Simulation summary

TlFeCl5 [P-1, No. 2]
functional: r2SCAN+U+rVV10
closest Fe–Cl contact distance: 2.18 angstrom
closest Tl–Cl contact distance: 2.36 angstrom

Ta6RhPd [Pm-3, No. 200]
functional: r2SCAN meta-GGA
minimum Ta–Ta interatomic distance: 2.56 angstrom
closest Ta–Pd contact distance: 2.88 angstrom
closest Ta–Rh contact distance: 2.88 angstrom

HfNbO4 [P21/c]
functional: r2SCAN meta-GGA
closest Nb–O contact distance: 2.01 angstrom
closest Hf–O contact distance: 2.07 angstrom

Y3AgZn8 [R3m, No. 160]
functional: r2SCAN meta-GGA
minimum Zn–Zn interatomic distance: 2.65 angstrom
closest Y–Zn contact distance: 3.05 angstrom
closest Ag–Zn contact distance: 3.11 angstrom

CsSmHgTe3 [Cmcm]
functional: r2SCAN+rVV10
closest Hg–Te contact distance: 2.79 angstrom
closest Sm–Te contact distance: 3.16 angstrom
closest Cs–Te contact distance: 3.82 angstrom

C22H15ClN2 [P-1]
functional: r2SCAN+rVV10
closest C–H contact distance: 1.08 angstrom
closest C–N contact distance: 1.16 angstrom
minimum C–C interatomic distance: 1.36 angstrom
closest C–Cl contact distance: 1.74 angstrom

La4NiTe3 [Cmmm, No. 65]
functional: r2SCAN+rVV10
closest La–Ni contact distance: 2.90 angstrom
closest La–Te contact distance: 3.16 angstrom

NiPt4Zn5 [P4/mmm]
functional: r2SCAN meta-GGA
closest Ni–Zn contact distance: 2.49 angstrom
closest Pt–Zn contact distance: 2.65 angstrom